Calculated properties

formula & space group & case & functional & remark & result & lab value \\
\hline
Mo2 Nb1 S1 Se5 & Cm & free-standing 2D crystal, 1L & r2SCAN+D3(BJ) & - & electron work function 5.61 eV & - \\
Al1 C1 N1 Ti3 & P$\bar{3}$m1 & neutral titanium antisite on the aluminum site, supercell size: 48 atoms, reference: pure elements & DFT-PBEsol & - & E$_{form}$ 1.09 eV & - \\
Ga4 In4 P1 Sb7 & Pm & - & DFT-r2SCAN & - & unit-cell edge length a 6.260 Å; unit-cell edge length b 4.426 Å; cell parameter along the c axis 17.68 Å & - \\
Cu1 Rh2 W1 & I4/mmm & - & WC & - & DOS within ~0.2 eV of E$_F$ 0.453 states/eV per atom; average Fermi velocity 5.511 10⁵ m/s & - \\
Zr3PtPd2Al3 & P-62m & (10-10) surface, 6.0 Å film & WC & - & DOS within ~0.2 eV of E$_F$ 0.801 states/eV per atom & - \\
Nb1 Ni5 Sn5 Zr4 & R3m & - & BEEF-vdW & - & DOS within ~0.4 eV of E$_F$ 0.327 states/eV per atom & - \\
Si1 Ti1 Zr1 & P4/nmm & - & r2SCAN+rVV10 & doubtful: it includes the strain energy of another functional's geometry & formation energy per atom -0.84 eV atom⁻¹ & - \\
Fe2 Mn2 Ni5 Pt4 & Cm & - & PET-OMat-S (machine-learned potential) & - & bulk modulus 173 GPa & - \\
delafossite CuInO2 & R-3m & Ga substituting for In, 1 in 7 & LDA+U & - & calculated largest spacing between adjacent energy levels near the Fermi level 0.686 eV; calculated occupied-unoccupied gap 0.686 eV & - \\
Ba2Sr3Pd & Immm & (100) surface, 4.4 Å film & r2SCAN+SOC & - & electron work function 2.48 eV & - \\
WO3 & P212121 & S substituting for O (site 3 of 3), 1 in 24 & DFT (LDA) & - & calculated largest spacing between adjacent energy levels near the Fermi level 0.681 eV; calculated occupied-unoccupied gap 0.681 eV & undoped WO3 (P21/c): band gap 2.75 eV (crystalline) \\
Li4TeO5 & P-1 & F substituting for O (site 5 of 5), 1 in 20 & DFT-PBEsol & - & substitutional energy -0.23 eV & - \\
(110)-oriented Al2 As1 Bi1 surface & I$\bar{4}$2d & 4.3 Å thick & DFT (LDA) & - & calculated band gap E$_g$ 1.56 eV & - \\
Al2 Ir2 Mn3 Ti1 & P$\bar{4}$m2 & titanium-site tantalum, site fraction 1/4 & DFT-r2SCAN & doubtful & DOS within ~0.4 eV of E$_F$ 0.718 states/eV per atom; spin polarisation near the Fermi level -46.45 %; net spin magnetic moment per cell 37.7 μ_B; highest spin moment of any atom 3.480 μ_B & - \\
Mo6 Nb1 Ti1 & P4/mmm & molybdenum-site manganese (site 2 of 3), site fraction 1/24 & DFT-HSE06 & - & DOS within ~0.4 eV of E$_F$ 0.522 states/eV per atom & - \\
Be1 Mg6 S8 Zn1 & Amm2 & - & DFT (LDA) & - & CBM effective mass 0.24 m_0 & - \\
Hf2 Pt1 Se4 Te2 & - & tellurium-site bismuth (next to 2 Hf and 1 Pt) in a sheet, site fraction 1/10 & DFT-r2SCAN & doubtful & electron work function 4.75 eV & - \\
Cd2 K1 P2 Rb1 & P$\bar{3}$m1 & - & DFT-PBEsol & - & atomic volume 28.1 A^3/atom & - \\
(11$\bar{2}$0)-oriented F6 Ga1 In1 surface & R$\bar{3}$ & 5.2 Å thick & DFT-PBEsol & - & electron affinity χ 5.98 eV & - \\
Co1 Ni1 Si3 Ta1 & R3m & - & vdW-DF-cx & - & DOS within ~0.4 eV of E$_F$ 0.267 states/eV per atom & - \\
C2 Ta1 Zr1 & R$\bar{3}$m & zirconium-site titanium, site fraction 1/8 & r2SCAN+SOC & doubtful: it includes the strain energy of another functional's geometry & substitutional energy 0.29 eV & - \\
Ru2 V1 Zn1 & Fm$\bar{3}$m & - & DFT-HSE06 & - & DOS within ~0.4 eV of E$_F$ 0.641 states/eV per atom & - \\
In2 Ta3 Ti3 & I4mm & - & SG4 & - & calculated band gap E$_g$ 0.00 eV & - \\
Ag6 Mg1 Rh2 Sc7 & I4mm & - & DFT-PBEsol & - & DOS within ~0.4 eV of E$_F$ 0.815 states/eV per atom; enthalpy of mixing ΔH$_{mix}$ from the P4/mmm end members Sc$_4$RhAg$_3$ and Mg$_4$RhAg$_3$ 4.526 meV atom⁻¹ & - \\